wurtzite CdS [P63mc], (10-10) surface, 3.6 Å film
functional: revPBE+D3(BJ)
CBM depth below vacuum: 3.40 eV
measured: CdS (P63mc): electron affinity 4.5 eV (approximate value)

ordered Cd0.75Hg0.25Se0.25Te0.75 [Cm]
functional: Stillinger-Weber (force field)
aggregate shear-wave velocity VS: 1.772 km/s
Debye temperature from elastic wave velocities: 185.1 K

CaCd2As2 [P-3m1], (11-20) surface, film 4.4 angstroms in thickness
functional: WC
CBM depth below vacuum: 3.37 eV

CuAg2TeS3Cl [Cm]
functional: AM05
electron effective mass m*: 0.42 m_e

Ga3SeS2, 2D slab
functional: DFT-LDA
mixing energy relative to isostructural GaSe and GaS sheets: 2.756 meV atom⁻¹

Sn2Si4C5Ge [Cm], Sb on the Si site (SbSi) (site 1 of 4), 1 in every 12 substituted
functional: r²SCAN
ΔE_sub: 3.47 eV

FePtPd2Ni4 [P4mm], neutral Ni-site vacancy (VNi) (next to 4 Ni, 4 Pd and 4 Pt), 32 atoms per supercell, pure elements as reference
functional: r²SCAN
formation energy E_f: 1.25 eV

Ta3SbO10 [Pmm2], F on the O site (FO) (site 10 of 10), 5% F-doped
functional: GGA-PBE
theoretical largest energy gap near the Fermi level: 0.770 eV
theoretical energy gap between occupied and unoccupied states: 0.000 eV

In4Al2As3Sb3 [P1], neutral Sb-site vacancy (VSb) (next to 4 In), simulation box of 24 atoms
functional: GGA-PBE
average outward movement of the atoms coordinating the defect site: -0.176 Å
displacement d_max of the most displaced host atom: 0.727 Å

Ti2HfCN2 [P3m1], Na on the Hf site (NaHf), 1 in every 4 substituted
functional: GGA-PBE
density of states within about 0.4 eV of the Fermi energy: 0.289 states/eV per atom

cubic SrF2 [Fm-3m], (111) surface, 13.3 Å film
functional: PET-MAD-S 1.6 (machine-learned potential)
surface energy: 0.45 J/m2
measured: surface energy 0.356 J/m² (single crystal, (111) face, cleavage)

ordered W0.375Mo0.625N [Cm], neutral N-site vacancy (VN) (site 3 of 6), 32 atoms per supercell, pure elements as reference
functional: r2SCAN+SOC
remark: doubtful: it includes the strain energy of another functional's geometry
formation energy E_f: 2.16 eV

GaAlP2 [I-42d], Zn substituting for Al, 1 in 8
functional: PET-OMat-S (machine-learned potential)
ΔE_sub: 1.09 eV

NaY2ScS4 [C2/m], (010) surface, film 5.8 angstroms in thickness
functional: r²SCAN
remark: doubtful: it includes the strain energy of another functional's geometry
surface energy: 1.07 J/m2

NbWCr2N2 [P4/nmm]
functional: GGA-PBE
lowest optical phonon frequency at Γ (imaginary shown as negative): 43.73 1/cm

fcc Cu, (110) surface, film 6.3 angstroms in thickness
functional: GGA-PBEsol
work function: 4.47 eV
measured: work function 4.5 eV (single crystal, (110) face, angle-resolved photoemission)

Hf2Zr2C3N [R-3m], neutral N-site vacancy (VN), simulation box of 32 atoms
functional: GGA-PBEsol
density of states within about 0.4 eV of the Fermi energy: 0.188 states/eV per atom

wurtzite CuI, (10-10) surface, film 14.9 angstroms in thickness
functional: GGA-PBE
CBM depth below vacuum: 3.33 eV
measured: CuI (F-43m): electron affinity 3 eV

zinc-blende GaP, (110) surface, film 15.6 angstroms in thickness
functional: GGA-PBEsol
theoretical Eg^dir: 1.653 eV
measured: bulk GaP (zincblende, F-43m): smallest direct gap 2.78 eV (300 K, at zone centre)

BaAl4 [Immm], Rb on the Ba site (RbBa), -3% equibiaxial strain parallel to (100), Rb doping level 11.1%
functional: GGA-PBE
lattice parameter a: 4.443 Å
b-axis lattice constant: 4.670 Å
unit-cell parameter c: 10.99 Å
average bond length at the dopant site (16 nearest neighbors): 3.524 Å
per-atom volume change ΔV/V0: -0.021 %

ordered In0.5Al0.5P0.5As0.5 [P3m1], (11-20) surface, film 8.2 angstroms in thickness
functional: PET-OMat-S (machine-learned potential)
surface energy: 0.56 J/m2

Heusler LiAg2In [Fm-3m], (110) surface, 7.1 Å film
functional: r²SCAN
theoretical band gap: 0.00 eV

W3Ge2Si4 [C2/m]
functional: MACE-MPA-0 (machine-learned potential)
remark: without LO-TO splitting
top zone-centre optical mode: 386 1/cm

WRuO4 [Cmmm]
functional: GGA-PBEsol
compression modulus: 281 GPa